Simulation summary

With rev-vdW-DF2//r2SCAN+rVV10, we obtain for the reaction [CH3S]* + Ru(tmm)(CO)3 → [CH3S]Ru(tmm)(CO)2* + CO (Ru(tmm)(CO)3 = tricarbonyl(trimethylenemethane)ruthenium) at a full inhibitor layer of methanethiol (bound by MeSH → CH3S* + ½ H2; 6.3 per nm²), less one molecule per cell, on Ru (0001), bare (1.57 nm² cell) (remark: not checked against measurements; a spectator ligand has slipped on or left its metal; the separated products may be too high) a reaction energy between isolated reactants and isolated products of 0.91 eV.